Computed values

BaSc₄Ga₅ (P4/mmm) | WC+SOC (remark: doubtful) | DOS near EF (about ±0.2 eV) 0.566 states/eV per atom
PtPdGeSi (Pm), +1% axial strain in the [001] direction | r2SCAN meta-GGA | DOS near EF (about ±0.2 eV) 0.253 states/eV per atom | energy relative to the unstrained structure 0.749 meV/atom | uniaxial tensile stress (negative in compression) 1.416 GPa
UPdSb (P6₃/mmc) | HSE06 hybrid DFT | spin polarization P close to the Fermi level 46.24 % | maximum local spin moment 2.437 Bohr magnetons
Sn₃S₅Te (P31m) | vdW-DF-cx | mean atomic volume 24.8 Å3/atom